First-principles data

With RPBE on rev-vdW-DF2 geometries, we obtain for one Sr atom on a free-standing 1H-TaS2 sheet with an isolated Ta vacancy (remark: not checked against measurements; a trap on the path costs more to leave; the highest hop lies on one face, not in the crossing) a barrier to pass through the sheet from where it lands of 1.05 eV. With B2GP-PLYP-D3(BJ)//ωB97X-D3(BJ), we obtain for the gas-phase dissociative ionization e⁻ + TaCl4(NEt2) → TaCl4 + NEt2⁺ (rearranged) + 2 e⁻ (remark: not checked against measurements) a thermochemical threshold energy at 0 K of 8.63 eV. Calculations on a recoiling O atom in Si2N2O (sinoite structure, axes c < b < a, bonded to 2 Si, 200-atom cell at 0 K, kicked along [-0.25 0.08 -1], 75° from pointing at a bonded neighbour, on a line that passes 0.5 Å from the Si atom 4.8 Å ahead, one trajectory after a recoil of 10.9 eV) with RPBE on r²SCAN geometries (remark: not checked against measurements) yield a potential energy over the perfect crystal's (at the trajectory's highest frame) of 8.35 eV. Calculations on the gas-phase dissociation SiH2(NsBu2)⁺ → SiH(NsBu2) + H⁺ with ωB97M-V//ωB97X-D3(BJ) (remark: not checked against measurements) yield a dissociation energy at 0 K of 9.64 eV.